{"formula": "low-density a-InGaZnO4 (ρ = 4.75 g/cm³)", "case": "O atom (bonded to 1 Ga and 2 Zn; 3.91 Å from the defect) at interstitial H (charge -1; as a hydroxyl; nearest metals Zn at 2.6 Å, Zn at 2.6 Å, In at 2.7 Å, Ga at 2.8 Å and Ga at 3.1 Å)", "xc": "LAK on r2SCAN geometries", "remark": "such values missed their lab check; a learned potential made the glass; metals trap two of the electrons, and in HSE06 such forms are almost never as stable as charge +1", "¹⁷O quadrupole coupling constant (C_Q) [MHz]": 4.14}